Ni5ZrP2 [Immm] by r2SCAN → elastic constant (C11) 311 GPa, elastic constant (C12) 123 GPa, elastic constant (C13) 150 GPa, elastic constant (C22) 405 GPa, elastic constant (C23) 136 GPa, elastic constant (C33) 328 GPa
SnTi3Ca4Si4O20 [P-1] by r2SCAN → elastic constant (C24) -36.1 GPa, elastic constant (C25) -4.5 GPa, elastic constant (C26) -22.2 GPa, elastic constant (C34) 13.5 GPa, elastic constant (C35) 7.2 GPa, elastic constant (C36) -10.3 GPa
AgTeO4 [Cccm] by r2SCAN → elastic constant (C11) 81.3 GPa, elastic constant (C12) 59.4 GPa, elastic constant (C13) 41.5 GPa, elastic constant (C22) 136 GPa, elastic constant (C23) 65.3 GPa, elastic constant (C33) 311 GPa
Ca8N4Se [F-43m] by r2SCAN → elastic constant (C11) 59.6 GPa, elastic constant (C12) 49.5 GPa, elastic constant (C44) 23.1 GPa